Computed values

When Ti3Ag3Au (Cmcm) is calculated with PBEsol+DMFT, the calculated VBM–CBM gap is 0.00 eV.
When rhombohedral Ag$_{3}$Mg$_{2}$Sc$_{2}$ (R$\bar{3}$m) is calculated with HSE12s, the calculated VBM–CBM gap is 0.00 eV.
When the orthorhombic Al$_{2}$As$_{3}$In(100) surface (Pmn2$_{1}$) (t$_{film}$ = 4.1 Å) is calculated with DFT (r2SCAN), the calculated VBM–CBM gap is 2.18 eV.
We ran HISS on a thin (100)-oriented layer of F$_{3}$GeK (approximately 14 Å thick, indexed in the ordered unit cell, with Rb on the outermost K sites) and found that its calculated VBM–CBM gap is 4.90 eV.
We ran hybrid DFT (HSE06) on the monoclinic AgSr$_{2}$(001) surface (C2/m) (t$_{film}$ = 15.0 Å) and found that its calculated VBM–CBM gap is 0.00 eV.
When Au2Ga5 (C2/c) is calculated with DFT (r2SCAN), the calculated VBM–CBM gap is 0.00 eV.
When cubic LiMgPdSn (F$\bar{4}$3m) is calculated with DFT (PBEsol), the calculated VBM–CBM gap is 0.00 eV.
When the trigonal Ag$_{2}$InO$_{4}$Sc(10$\bar{1}$0) surface (P$\bar{3}$m1) (t$_{film}$ = 14.0 Å) is calculated with hybrid DFT (HSE06), the calculated VBM–CBM gap is 1.96 eV.
We ran HISS on a thin (010)-oriented layer of Al$_{3}$CuRu$_{2}$ (around 12 Å thick, {110} surface in the parent cubic setting, substitutional W on the outermost Ru sites) and found that its calculated VBM–CBM gap is 0.00 eV.
We ran DFT (PBEsol) on the (100) surface of CoAuCu4Sn6 (C2/m) (12.5 Å film) and found that its calculated VBM–CBM gap is 0.00 eV.
We ran DFT (PBEsol) on orthorhombic Cd$_{2}$I$_{7}$Tl$_{3}$ (Pbam) and found that its calculated VBM–CBM gap is 1.45 eV.
We ran hybrid DFT (HSE06) on the orthorhombic Pb$_{3}$S$_{2}$Se(100) surface (Immm) (t$_{film}$ = 10.5 Å) and found that its calculated VBM–CBM gap is 0.40 eV.